* interstitial molecular N2 in amorphous indium zinc oxide (In:Zn = 1:2), void-adjacent site where it sits as molecular N2 in charge state 0, neither N bonded to a metal, E_F at the CBM, relative to N2 gas: DD-PBE0 (remark: a learned potential made the glass; not checked against measurements; without dispersion; one site in one model) formation energy at charge 0 1.10 eV
* IrH(PF3)(ads) on IrAl(110) with Al/Ir termination: RPBE//rev-vdW-DF2 (remark: the same calculation in rev-vdW-DF2 missed its lab check) formation energy taking Ir(s), HF(g), PH3(g) and H2(g) as the reference states -1.72 eV
* nitrogen-on-oxygen substitutional defect in amorphous indium-gallium-zinc oxide (In:Ga:Zn molar ratio of 5:1:3), E_F at CBM, vs. ½N2 and ½O2, original O-site coordination: 1 Ga (1.88 Å) + 3 In (2.16, 2.18, 2.23 Å): HISS (remark: a learned potential made the glass; not checked against measurements, and a related check on crystals missed; one site in one model) formation energy at charge +1 6.11 eV, formation energy at charge -1 4.49 eV
* SiI3 adsorbed on Si-terminated TiSi(210) (axes b < c < a): optB88-vdW//rev-vdW-DF2 (remark: the same calculation in rev-vdW-DF2 missed its lab check; an adsorbate has partly split; some starts fell apart, so it may be short-lived) formation energy E_f with respect to gaseous HI, SiH4 and H2 -4.40 eV
* Al/Ni-terminated NiAl(110) surface with adsorbed Al(N(CH3)2)Cl: optB88-vdW//rev-vdW-DF2 (remark: the same calculation in rev-vdW-DF2 missed its lab check) E_form (ref. Al(s), CH4(g), NH3(g), HCl(g), H2(g)) -1.62 eV
* Si adatom on the Al-terminated (110) surface of γ-TiAl: RPBE//rev-vdW-DF2 (remark: the same calculation in rev-vdW-DF2 missed its lab check) formation energy with SiH4(g) and H2(g) as reference states -0.01 eV
* interstitial H near the a-Al2O3/a-InGaZnO4 interface, 2.1 Å from interface 1 in a-InGaZnO4, bonded to 1 O for q = +1 and to 1 Zn for q = -1, E_F at the VBM of a-InGaZnO4, relative to H2 molecules: HSE06 (remark: one site in one model; not checked against measurements) formation energy of the defect with charge q = +1 -3.70 eV, formation energy of the defect with charge q = 0 2.39 eV, formation energy of the defect with charge q = -1 4.11 eV
* C2H5 on Si-terminated CoSi2(111): rev-vdW-DF2 (remark: this method missed its lab check) formation energy with CH4(g) and H2(g) as reference states 0.73 eV
* cyclic C(C(CH)(CH2))CCHC(CH3)CHCH adsorbed on Ru(10-15): rev-vdW-DF2 (remark: this method missed its lab check) formation energy with CH4(g) and H2(g) as reference states 6.98 eV
* CCN on Si-terminated TaSi2(10-12): optB88-vdW//rev-vdW-DF2 (remark: the same calculation in rev-vdW-DF2 missed its lab check; the surface itself rearranges) formation energy E_f with respect to gaseous CH4, NH3 and H2 2.96 eV
* AlCl2 adsorbed on Mo(111): optB88-vdW//rev-vdW-DF2 (remark: the same calculation in rev-vdW-DF2 missed its lab check) formation energy w.r.t. Al(s) + HCl(g) + H2(g) -5.12 eV
* interstitial H near the interface of SiO2 on Si0.75Ge0.25(001) strained to Si, 0.9 Å into the Si0.75Ge0.25 from interface 2, bonded to 2 Si at charge +1, bonded to 1 Si at charge -1, Fermi level at the VBM of Si0.75Ge0.25, against H2 molecules: r2SCAN (remark: one site in one model; not checked against measurements) formation energy of the defect with charge q = +1 0.90 eV, formation energy of the defect with charge q = 0 1.38 eV, formation energy of the defect with charge q = -1 1.62 eV
* Mo(PF3)5 adsorbate on a tetragonal MoSi2(112) slab with Si termination and a pre-existing Si adlayer of 15.7 atoms/nm², A = 1.65 nm²: optB88-vdW//rev-vdW-DF2 (remark: the same calculation in rev-vdW-DF2 missed its lab check on clean surfaces; the surface itself rearranges; the layer rearranges into a lower form than its reference; the search may have missed a lower arrangement of the layer; the layer is metastable) formation energy taking Mo(s), HF(g), PH3(g) and H2(g) as the reference states -12.64 eV, adsorption energy difference from the bare surface (positive if weaker) -1.19 eV
* interstitial fluorine in amorphous InGaZnO4 quenched at 3 K/ps, fluoride site at q = -1, F–In bond lengths 2.12 and 2.22 Å, Fermi level at the CBM, referenced to ½F2: HSE06 (relaxed in HSE06) (remark: a learned potential made the glass; not checked against measurements; one site in one model) formation energy at charge -1 -3.08 eV
* N on O's site in amorphous In-Zn oxide (In:Zn = 5:1), at an O site originally bonded to Zn at 1.87 Å, Zn at 1.91 Å, In at 2.03 Å, Fermi level at the conduction band minimum, against ½N2 and ½O2: DD-PBE0 (remark: a learned potential made the glass; not checked against measurements, and a related check on crystals missed; a single hole may be bound too weakly; one site in one model) formation energy at charge 0 4.54 eV
* CHCHC/TiSi2(021) adsorption system (C49 phase, Si outermost layer, axes ordered a < c < b): optB88-vdW//rev-vdW-DF2 (remark: the same calculation in rev-vdW-DF2 missed its lab check) formation energy with CH4(g) and H2(g) as reference states 3.02 eV